Relaxed structures from a DFT study of the aqueous cleavage of the Si-O bond of SiF3-OAl(OH)2(H2O) (a cluster model of a silicate of Al) by water (helped by H3PO4); 3 further explicit waters

They can include metastable forms and fragments. Learned potentials proposed many of the starting structures.

The reactants' complex (1 Al, 3 F, 15 H, 12 O, 1 P and 1 Si atoms, singlet), relaxed in B3LYP-D4 in a continuum of water:
33
pbc="F F F"
O -0.903 0.727 0.318
Al -0.361 -0.951 0.847
O 0.407 -1.975 -0.381
O 1.385 -0.209 1.331
O -0.682 -1.343 2.543
Si -0.308 -0.96 4.011
F 1.125 -1.48 4.48
F -1.334 -1.567 5.069
F -0.295 0.611 4.291
O 2.368 1.824 0.004
O 0.449 0.679 -4.469
P 0.564 0.651 -2.867
O 1.103 -0.809 -2.574
O -0.815 0.822 -2.254
O 1.581 1.697 -2.518
O 0.201 2.897 1.273
O -2.102 -1.675 0.365
O -2.631 -1.172 -2.133
H -0.5 1.56 0.723
H -0.129 -2.713 -0.704
H 1.802 0.536 0.793
H 2.088 -0.854 1.507
H 3.322 1.989 0.05
H 2.122 1.791 -0.966
H -0.211 0.062 -4.829
H 0.822 -1.239 -1.688
H -0.908 0.843 -0.694
H 0.295 2.861 2.237
H 1.099 2.704 0.916
H -2.372 -1.529 -0.602
H -2.855 -1.416 0.919
H -2.369 -1.903 -2.714
H -1.956 -0.458 -2.286

The products' complex (1 Al, 3 F, 15 H, 12 O, 1 P and 1 Si atoms, singlet), relaxed in B3LYP-D4 in a continuum of water:
33
pbc="F F F"
O -0.997 -0.44 -1.006
Al 0.285 0.707 -0.605
O -0.894 2.222 -0.555
O 0.674 0.979 1.18
O 1.203 1.608 -1.953
Si -2.192 0.064 2.938
F -3.387 -0.123 1.866
F -2.963 0.03 4.343
F -1.443 -1.364 2.882
O 2.805 0.214 -3.439
O 2.404 -2.746 0.224
P 1.775 -2.025 -1.042
O 1.615 -0.545 -0.693
O 0.314 -2.619 -1.213
O 2.632 -2.298 -2.233
O -1.28 1.294 2.701
O -3.455 1.834 -0.277
O 1.504 -1.377 2.361
H -1.935 -0.213 -0.974
H -1.888 2.078 -0.431
H 1.144 0.213 1.594
H -0.136 1.183 1.819
H 2.52 0.155 -4.364
H 2.082 -2.345 1.081
H 0.619 -1.637 2.673
H -0.644 3.012 -0.049
H -0.38 -1.872 -1.146
H -3.619 1.12 0.364
H 1.835 1.088 -2.566
H -3.864 1.534 -1.104
H 2.78 -0.714 -3.096
H 0.819 2.359 -2.432
H 2.065 -1.375 3.153

An intermediate (1 Al, 3 F, 15 H, 12 O, 1 P and 1 Si atoms, singlet), relaxed in B3LYP-D4 in a continuum of water:
33
pbc="F F F"
O 0.642 0.685 2.579
Al 0.928 -0.511 1.058
O 2.398 -1.314 2.042
O 1.252 -1.704 -0.409
O -0.442 0.416 0.213
Si -2.231 0.696 0.452
F -1.913 0.985 2.138
F -3.883 1.004 0.688
F -1.951 2.35 0.146
O 2.213 0.695 0.299
O 1.322 1.277 -4.276
P 0.7 0.702 -2.918
O 0.982 1.641 -1.756
O 1.262 -0.686 -2.766
O -0.851 0.69 -3.215
O -2.427 -1.02 0.897
O -0.26 -1.801 1.758
O -2.471 0.346 -1.262
H 0.891 0.39 3.469
H 3.031 -0.75 2.519
H 1.262 -1.313 -1.355
H 0.705 -2.504 -0.435
H 1.885 1.131 -0.559
H 3.107 0.358 0.126
H 1.059 2.19 -4.484
H -0.092 1.041 -0.461
H -0.319 0.93 2.603
H -2.678 -1.547 0.125
H -1.25 -1.562 1.431
H -0.287 -1.925 2.72
H 2.23 -2.088 2.607
H -1.477 0.561 -2.403
H -3.34 0.638 -1.572

An intermediate (1 Al, 3 F, 15 H, 12 O, 1 P and 1 Si atoms, singlet), relaxed in B3LYP-D4 in a continuum of water:
33
pbc="F F F"
O 2.336 -0.52 1.054
Al 0.602 -1.077 1.076
O -0.052 -1.15 2.685
O 0.456 -2.441 0.001
O -0.297 0.296 0.345
Si -1.502 1.537 0.892
F -0.439 1.975 2.145
F -2.666 2.599 1.465
F -0.834 2.658 -0.155
O 2.895 -0.294 -1.46
O -0.739 -0.706 -4.381
P -0.675 -0.681 -2.802
O 0.317 0.29 -2.232
O -0.361 -2.156 -2.392
O -2.142 -0.322 -2.441
O -2.141 0.249 2.152
O 2.302 1.821 2.163
O -2.618 0.875 -0.281
H 2.445 0.381 1.516
H -0.067 -1.975 3.189
H 1.329 1.949 2.201
H 1.057 -3.194 0.09
H 1.999 -0.081 -1.821
H 3.458 0.456 -1.706
H 0.071 -1.017 -4.822
H -0.019 0.449 -0.602
H 2.671 -0.409 0.095
H -1.417 -0.359 2.526
H -2.828 -0.327 1.774
H -0.02 -2.286 -1.423
H 2.603 1.858 3.085
H -2.313 0.184 -1.536
H -3.411 1.418 -0.401

An intermediate (1 Al, 3 F, 15 H, 12 O, 1 P and 1 Si atoms, singlet), relaxed in B3LYP-D4 in a continuum of water:
33
pbc="F F F"
O 2.272 -0.379 0.032
Al 0.714 -0.691 1.156
O 1.845 -1.882 2.236
O 0.259 -2.124 -0.049
O -0.156 0.657 0.176
Si -1.499 1.822 0.426
F -0.879 2.136 2.003
F -2.801 2.851 0.722
F -0.568 3.07 -0.221
O -0.751 -1.11 2.154
O 1.014 -0.277 -4.509
P 0.429 -0.261 -3.02
O 1.251 0.647 -2.121
O 0.367 -1.701 -2.589
O -1.011 0.369 -3.21
O -2.165 1.334 -1.117
O 1.323 0.737 2.362
O -2.455 0.438 1.266
H 2.041 -0.012 -0.88
H 1.609 -2.825 2.26
H 1.543 0.499 3.277
H 0.305 -1.973 -1.057
H -1.8 -0.281 1.707
H -0.667 -1.025 3.114
H 1.105 0.602 -4.916
H 0.306 0.845 -0.677
H 2.878 -1.124 -0.11
H -2.875 1.918 -1.418
H 0.606 1.417 2.403
H -0.59 -2.552 0.141
H 2.815 -1.839 2.19
H -3.019 -0.036 0.634
H -1.444 0.752 -2.364

An intermediate (1 Al, 3 F, 15 H, 12 O, 1 P and 1 Si atoms, singlet), relaxed in B3LYP-D4 in a continuum of water:
33
pbc="F F F"
O 0.436 -0.815 1.276
Al -0.222 -0.748 -0.427
O 0.851 -1.743 -1.385
O -1.913 -1.33 -0.31
O -0.259 0.86 -0.999
Si -0.43 2.409 -0.559
F 0.104 3.554 -1.599
F -2.006 2.553 -1.286
F 1.137 2.469 0.217
O -3.636 0.379 -1.151
O 3.28 -0.937 -1.347
P 3.67 -0.06 -0.113
O 5.249 -0.046 -0.105
O 3.403 1.45 -0.443
O 3.036 -0.52 1.156
O -0.597 0.945 2.858
O -2.579 -3.831 -0.284
O -1.076 2.841 0.929
H 0.053 -0.154 1.954
H 0.813 -2.706 -1.286
H -2.659 -0.707 -0.628
H -2.205 -2.3 -0.311
H -4.332 0.586 -0.508
H -3.094 1.197 -1.221
H 2.31 -1.293 -1.37
H 5.67 -0.917 0.005
H 2.499 1.806 -0.197
H -0.753 1.706 2.246
H 0.027 1.271 3.525
H -2.854 -4.157 -1.157
H -3.33 -4.022 0.301
H -2.033 2.993 0.908
H 1.441 -0.733 1.31

An intermediate (1 Al, 3 F, 15 H, 12 O, 1 P and 1 Si atoms, singlet), relaxed in B3LYP-D4 in a continuum of water:
33
pbc="F F F"
O -0.364 -1.816 -2.042
Al 0.439 -0.654 -0.691
O -0.635 0.803 -1.322
O -1.023 -1.203 0.447
O 1.326 0.364 0.444
Si 1.814 0.525 1.968
F 1.861 -1.25 2.245
F 1.864 2.223 1.95
F 3.43 0.501 2.282
O 0.586 -0.978 -4.399
O -1.374 2.522 0.418
P -2.084 1.999 1.639
O -3.373 2.935 1.825
O -1.265 2.31 2.968
O -2.479 0.544 1.604
O 0.724 0.619 3.256
O 1.791 -0.338 -2.073
O 1.43 -2.238 -0.096
H -1.304 -2.03 -1.934
H -1.405 0.602 -1.875
H -1.597 -0.493 0.909
H -0.85 -1.898 1.1
H 0.982 -1.589 -5.041
H 0.109 -0.315 -4.924
H 1.029 -3.119 -0.171
H -3.946 2.686 2.57
H -0.5 1.672 3.123
H 0.435 -0.242 3.591
H -0.199 -1.621 -3
H 2.297 0.484 -1.966
H 1.536 -0.418 -3.026
H -0.932 1.502 -0.633
H 1.678 -2.09 0.855

An intermediate (1 Al, 3 F, 15 H, 12 O, 1 P and 1 Si atoms, singlet), relaxed in B3LYP-D4 in a continuum of water:
33
pbc="F F F"
O 1.192 1.202 -1.417
Al -0.325 1.75 -0.463
O -1.315 1.41 -2.083
O -1.029 3.347 -0.428
O -1.084 0.307 0.384
Si -1.788 0.054 2.007
F -3.137 -0.554 1.324
F -2.458 -0.107 3.541
F -1.695 1.671 2.22
O -1.469 -0.969 -3.091
O -0.562 -2.013 -0.784
P 0.939 -2.164 -0.677
O 1.406 -3.646 -1.04
O 1.769 -1.26 -1.546
O 1.348 -1.972 0.855
O 2.729 0.371 1.567
O 0.888 2.121 1
O -0.544 -0.996 2.372
H 2.028 1.641 -1.19
H -2.215 1.773 -2.097
H -1.129 -1.47 -2.305
H -0.763 3.941 0.286
H 0.932 -4.347 -0.559
H -0.819 -1.121 -3.795
H -1.001 -0.554 -0.125
H -1.36 0.49 -2.512
H 1.414 0.189 -1.502
H 3.529 0.536 1.044
H 2.393 -0.498 1.259
H 0.526 2.488 1.822
H 1.602 1.444 1.246
H 0.596 -1.649 1.444
H -0.598 -1.415 3.245

An intermediate (1 Al, 3 F, 15 H, 12 O, 1 P and 1 Si atoms, singlet), relaxed in B3LYP-D4 in a continuum of water:
33
pbc="F F F"
O -0.41 -1.994 1.047
Al 0.642 -0.398 1.088
O 1.853 -1.278 2.348
O 1.758 1.183 1.313
O -0.603 0.684 0.092
Si -2.25 0.716 -0.29
F -3.003 2.152 -0.134
F -1.882 1.093 -1.909
F -2.628 0.364 1.354
O -0.36 0.156 2.671
O 0.324 1.974 -3.281
P 1.59 2.095 -2.291
O 1.026 2.373 -0.895
O 2.523 3.093 -2.882
O 2.267 0.664 -2.27
O -3.061 -0.639 -0.806
O 1.517 -0.878 -0.412
O -1.272 -2.753 -1.291
H -0.694 -2.354 0.143
H 2.782 -0.993 2.371
H 1.57 1.742 2.085
H 1.684 1.774 0.504
H -0.309 -0.387 3.475
H -1.312 0.294 2.462
H -0.477 1.604 -2.848
H -0.036 1.376 -0.413
H -1.14 -2.137 1.668
H 1.945 0.033 -1.509
H -3.516 -1.123 -0.1
H 2.184 -1.569 -0.312
H 1.852 -2.249 2.392
H -1.944 -2.043 -1.38
H -0.618 -2.575 -1.986

The products' complex (1 Al, 3 F, 15 H, 12 O, 1 P and 1 Si atoms, singlet), relaxed in B3LYP-D4 in a continuum of water:
33
pbc="F F F"
O -1.644 0.116 -1.802
Al -0.792 1.026 -0.453
O -2.402 2.137 -0.195
O -1.498 -0.3 0.797
O -0.132 2.444 -1.61
Si -0.119 -3.131 2.756
F 0.218 -2.875 4.301
F 0.616 -4.514 2.417
F -1.679 -3.5 2.753
O -0.029 1.948 1.07
O 1.839 -2.105 -0.258
P 1.327 -1.069 -1.337
O 0.83 0.178 -0.595
O 0.06 -1.731 -2.017
O 2.422 -0.8 -2.32
O 0.264 -1.953 1.807
O 1.305 0.394 2.676
O 1.809 1.733 -3.246
H -1.726 0.588 -2.641
H -2.708 2.394 0.692
H -2.221 -0.833 0.431
H -0.834 -0.952 1.188
H 0.515 1.373 1.705
H 1.245 -2.117 0.564
H 2.583 2.312 -3.171
H -3.186 1.822 -0.677
H -0.731 -1.051 -2.026
H 2.256 0.41 2.492
H -0.775 2.97 -2.11
H 0.998 -0.507 2.398
H -0.547 2.56 1.614
H 0.613 2.192 -2.244
H 2.121 0.838 -2.958

The reactants' complex (1 Al, 3 F, 15 H, 12 O, 1 P and 1 Si atoms, singlet), relaxed in B3LYP-D4 in a continuum of water:
33
pbc="F F F"
O -0.704 0.966 0.251
Al -0.232 -0.759 0.901
O 0.425 -1.387 -0.755
O 1.515 -0.04 1.286
O -0.88 -0.37 2.557
Si -0.383 0.299 3.875
F -1.513 0.325 5.004
F 0.073 1.823 3.721
F 0.859 -0.428 4.57
O 2.364 2.144 0.181
O 0.544 1.596 -4.414
P 0.66 1.359 -2.809
O 1.321 -0.007 -2.593
O -0.772 1.36 -2.245
O 1.497 2.521 -2.319
O 0.374 -2.484 1.636
O -1.943 -1.504 0.373
O -2.536 -0.671 -2.031
H -0.757 1.159 -0.764
H -0.085 -2.082 -1.198
H 1.844 0.806 0.825
H 2.262 -0.654 1.346
H 3.333 2.161 0.146
H 2.06 2.29 -0.763
H 0.033 0.904 -4.865
H 0.819 -0.766 -1.531
H -1.461 1.393 0.678
H -0.108 -2.849 2.397
H 0.567 -3.224 1.038
H -2.242 -1.217 -0.553
H -2.681 -1.347 0.982
H -2.398 -1.352 -2.706
H -1.858 0.034 -2.218
